Computed values

According to LAK on r2SCAN geometries, a Zn atom (bonded to 3 O; 2.42 Å from the defect) at interstitial H (charge -1; as a hydroxyl; nearest metals Zn at 2.3 Å, Zn at 2.3 Å, Zn at 2.4 Å, Zn at 2.4 Å and Zn at 2.5 Å) in amorphous Ga-Zn oxide (Ga:Zn = 1:5) (remark: such values missed their lab check; a learned potential made the glass; it may ionize in a larger cell; metals trap two of the electrons, and in HSE06 such forms are almost never as stable as charge +1; includes a lasting rearrangement of the glass) has a zinc-67 quadrupolar coupling C_Q of -23.4 MHz.